DFT results

Q: What does r2SCAN + spin-orbit coupling give for n-type conduction in Ba2 F2 S3 Sn1 (space group Pnma)?
A: The Seebeck coefficient (1e+18 cm⁻³ doping, 600 K) is -612 uV/K, the Seebeck coefficient (1e+19 cm⁻³ doping, 600 K) is -414 uV/K, the Seebeck coefficient (1e+20 cm⁻³ doping, 600 K) is -222 uV/K and the Seebeck coefficient (1e+21 cm⁻³ doping, 600 K) is -55 uV/K.